DFT results

amorphous Ta₂O₅ film surface with an areal OH density of 4.7/nm², tricarbonyl(trimethylenemethane)ruthenium adsorbed on a full inhibitor layer of butanethiol (bound by BuSH + OH* → C4H9S* + H2O; 3.1 per nm²), less one molecule per cell,, 10 Pa gas pressure, 1.27 nm² cell; transition-state theory on optB88-vdW//r²SCAN+rVV10 (remark: not checked against measurements; one patch of a glass that a learned potential made; the slab has a lower form; with estimated vibrations); log10(equilibrium coverage) of the molecularly adsorbed species at 250 °C, as a fraction of sites and with reactions neglected: -2.4
clean Co(0001) surface, tetrakis(dimethylamido)hafnium adsorbed on a full inhibitor layer of acetylacetone (enol) (bound by Hacac → C5H7O2* + ½ H2; 2.7 per nm²), 10 Pa gas pressure, 1.47 nm² cell; transition-state theory on r²SCAN+rVV10 (remark: not checked against measurements; with estimated vibrations); log10(equilibrium coverage) of the molecularly adsorbed species at 250 °C, as a fraction of sites and with reactions neglected: -8.9
clean W(110) surface, HfCl4 adsorbed on a full inhibitor layer of trimethoxy(propyl)silane (bound by Si(nPr)(OMe)3 → SiC5H13O2* + CH2O* + ½ H2; 2.0 per nm²), 10 Pa gas pressure, 1.48 nm² cell; transition-state theory on r²SCAN+rVV10 (remark: not checked against measurements; with estimated vibrations); log10(equilibrium coverage) of the molecularly adsorbed species at 250 °C, as a fraction of sites and with reactions neglected: 0.0
Cu2O(100) with 5.6 bridging OH per nm² (a model of copper's native oxide), bis(ethylcyclopentadienyl)ruthenium adsorbed on a full inhibitor layer of acetic acid (bound by AcOH + OH* → C2H3O2* + H2O; 5.6 per nm²), 1.43 nm² cell, gas at 10 Pa; transition-state theory on optB88-vdW//r²SCAN+rVV10 (remark: not checked against measurements; with estimated vibrations); log10(equilibrium coverage) of the molecularly adsorbed species at 250 °C, as a fraction of sites and with reactions neglected: -7.4